| compound | space group | system | functional | remark | E_surf [J/m2] |
|---|---|---|---|---|---|
| InSbSnS | R3m | (11-20) surface, 4.8 Å film | DFT-LDA | doubtful: it includes the strain energy of another functional's geometry | 0.45 |